* one nickel atom adsorbed on a 1T-phase ZrS2 monolayer: transition-state theory on rev-vdW-DF2 with r²SCAN+rVV10's prefactor (remark: the same calculation in r2SCAN+rVV10 missed its lab check on barriers) hopping rate per path in the easiest direction at 25 °C 3e-05 s⁻¹, hopping rate per path in the easiest direction at 100 °C 0.085 s⁻¹, hopping rate per path in the easiest direction at 250 °C 730 s⁻¹, hopping rate per path in the easiest direction at 400 °C 110000 s⁻¹
* lone Au adatom on biaxially stretched single-layer WS2 (3% tensile strain): transition-state theory on HSE06//r²SCAN+rVV10 (remark: the same calculation in r2SCAN+rVV10 missed its lab check on barriers; the prefactor is assumed, and may be tenfold off; only a scale, as the barrier is under 3 kT) hopping rate per path in the easiest direction at 100 °C 4.6e+11 s⁻¹, hopping rate per path in the easiest direction at 250 °C 1.4e+12 s⁻¹, hopping rate per path in the easiest direction at 400 °C 2.9e+12 s⁻¹
* single Nb adatom on one-layer MoTe2: transition-state theory on r²SCAN+rVV10 (remark: this method missed its lab check on barriers; the adatom is metastable, as it's lower once it enters or rearranges the surface; the program warned about an electronic state) hopping rate per path in the easiest direction at 25 °C 11000 s⁻¹, hopping rate per path in the easiest direction at 100 °C 640000 s⁻¹, hopping rate per path in the easiest direction at 250 °C 6.7e+07 s⁻¹, hopping rate per path in the easiest direction at 400 °C 8.9e+08 s⁻¹
* one aluminum atom adsorbed on a 1T-phase HfS2 monolayer: transition-state theory on HSE06//r²SCAN+rVV10 with r²SCAN+rVV10's prefactor (remark: the same calculation in r2SCAN+rVV10 missed its lab check on barriers; the program warned about an electronic state; may depend on the cell and k-mesh) hopping rate per path in the easiest direction at 25 °C 1.2e+10 s⁻¹, hopping rate per path in the easiest direction at 100 °C 3.6e+10 s⁻¹, hopping rate per path in the easiest direction at 250 °C 1.3e+11 s⁻¹
* a single Al adatom on Al(111) with Cr in a quarter of its top layer: transition-state theory on r²SCAN+rVV10 with PBEsol's prefactor (remark: not checked against measurements; the added element's arrangement is assumed) hopping rate per path in the easiest direction at 25 °C 5.9e+09 s⁻¹, hopping rate per path in the easiest direction at 100 °C 1.6e+10 s⁻¹
* one Au adatom on the Mo(110) surface biaxially compressed by 1.5%: transition-state theory on RPBE with r²SCAN+rVV10's prefactor (remark: not checked against measurements) hopping rate per path in the easiest direction at 25 °C 8e+08 s⁻¹, hopping rate per path in the easiest direction at 100 °C 3e+09 s⁻¹, hopping rate per path in the easiest direction at 250 °C 1.3e+10 s⁻¹
* a single Nb adatom on W(211): transition-state theory on PBEsol (remark: the same calculation in r2SCAN+rVV10 missed its lab check on barriers) hopping rate per path in the easiest direction at 25 °C 20 s⁻¹, hopping rate per path in the easiest direction at 100 °C 3400 s⁻¹, hopping rate per path in the easiest direction at 250 °C 1.2e+06 s⁻¹, hopping rate per path in the easiest direction at 400 °C 3.1e+07 s⁻¹
* individual Sn atom on an uncovered InAs(110) substrate: transition-state theory on HSE06//r²SCAN+rVV10 with r²SCAN+rVV10's prefactor (remark: the same calculation in r2SCAN+rVV10 missed its lab check on barriers; the adatom is metastable, as it's lower once it enters or rearranges the surface) hopping rate per path in the easiest direction at 25 °C 710000 s⁻¹, hopping rate per path in the easiest direction at 100 °C 1.4e+07 s⁻¹, hopping rate per path in the easiest direction at 250 °C 4e+08 s⁻¹, hopping rate per path in the easiest direction at 400 °C 2.6e+09 s⁻¹
* a single Ru adatom on Cu(111) with Cr in a quarter of its top layer: transition-state theory on RPBE with PBEsol's prefactor (remark: not checked against measurements; the program warned about an electronic state; functionals disagree on its spin; the added element's arrangement is assumed) hopping rate per path in the easiest direction at 25 °C 43 s⁻¹, hopping rate per path in the easiest direction at 100 °C 5800 s⁻¹, hopping rate per path in the easiest direction at 250 °C 1.6e+06 s⁻¹, hopping rate per path in the easiest direction at 400 °C 3.4e+07 s⁻¹
* a single Na adatom on Si(100)-(2×1), with one OH and one H on each dimer, and every OH on the same side of the row: transition-state theory on rev-vdW-DF2 with r²SCAN+rVV10's prefactor (remark: the same calculation in r2SCAN+rVV10 missed its lab check on barriers; a lower route may have been missed) hopping rate per path in the easiest direction at 25 °C 17000 s⁻¹, hopping rate per path in the easiest direction at 100 °C 810000 s⁻¹, hopping rate per path in the easiest direction at 250 °C 6.5e+07 s⁻¹, hopping rate per path in the easiest direction at 400 °C 7.5e+08 s⁻¹
* individual Os atom on an uncovered TiN(100) substrate: transition-state theory on r²SCAN+rVV10 (remark: this method missed its lab check on barriers) hopping rate per path in the easiest direction at 25 °C 17 s⁻¹, hopping rate per path in the easiest direction at 100 °C 2800 s⁻¹, hopping rate per path in the easiest direction at 250 °C 910000 s⁻¹, hopping rate per path in the easiest direction at 400 °C 2.3e+07 s⁻¹
* a single Cr adatom on bare RuAl(110): transition-state theory on rev-vdW-DF2 (remark: the same calculation in r2SCAN+rVV10 missed its lab check on barriers) hopping rate per path in the easiest direction at 25 °C 0.47 s⁻¹, hopping rate per path in the easiest direction at 100 °C 200 s⁻¹, hopping rate per path in the easiest direction at 250 °C 200000 s⁻¹, hopping rate per path in the easiest direction at 400 °C 9.2e+06 s⁻¹